{"formula": "Ba2ZnPAs", "sg": "P21/m", "xc": "r²SCAN", "conduction-band effective mass [m0]": 0.32}